Calculated properties

Calculations on LiHfRhPb (space group F-43m, no. 216) with RPA@r2SCAN yield a ΔEf of -0.52 eV per atom.
Calculations on MnCu2B4 (space group Immm, no. 71) with DFT (PBEsol) yield a ΔEf of 0.05 eV per atom.
With SOGGA11, we obtain for Zr2Ir2Cu (space group C2/c, no. 15) (remark: doubtful: it includes the strain energy of another functional's geometry) a ΔEf of -0.67 eV per atom.
With BEEF-vdW, we obtain for Pt3Cu5 (space group I-4m2, no. 119) a ΔEf of -0.14 eV per atom.
With r2SCAN meta-GGA, we obtain for La4Y4SnGe3O2 (space group Amm2) a ΔEf of -1.60 eV per atom.
With DFT-LDA, we obtain for Mn2CoMg (space group F-43m, no. 216) (remark: not the ground state; doubtful) a ΔEf of 0.28 eV per atom.
With RPA@PBEsol, we obtain for VCu2 (space group Immm, no. 71) (remark: doubtful: it includes the strain energy of another functional's geometry) a ΔEf of 0.12 eV per atom.
Calculations on Au2CuPbS4 (space group I-42m, no. 121) with HSE06 hybrid DFT yield a ΔEf of -0.02 eV per atom.
With HSE06 hybrid DFT, we obtain for BaAu2SiS3Se (space group C2, no. 5) (C2 ordered phase, 40% dissimilar pairs) a ΔEf of -0.93 eV per atom.
Calculations on Co2PdFe2 (space group C2/m, no. 12) with PET-OMat-S (machine-learned potential) yield a ΔEf of 0.02 eV per atom.
Calculations on Hg7S3Te4 (space group R3m) with DFT (PBEsol) yield a ΔEf of -0.12 eV per atom.
Calculations on Zr4Ti4CuAg3 (space group I4mm) with AM05 (remark: doubtful: it includes the strain energy of another functional's geometry) yield a ΔEf of -0.05 eV per atom.
Calculations on Mn3Ag5 (space group P2/m, no. 10) with r2SCAN meta-GGA yield a ΔEf of 0.06 eV per atom.
Calculations on AuAgSn4 (space group P4/mmm, no. 123) with r2SCAN-L (remark: doubtful: it includes the strain energy of another functional's geometry) yield a ΔEf of 0.07 eV per atom.
Calculations on K2SiAs2 (space group Ibam, no. 72) with PET-MAD-S 1.6 (machine-learned potential) yield a ΔEf of -0.59 eV per atom.
Calculations on Rb2SrSn2Se4 (space group C2/m) with MACE-MPA-0 (machine-learned potential) yield a ΔEf of -1.08 eV per atom.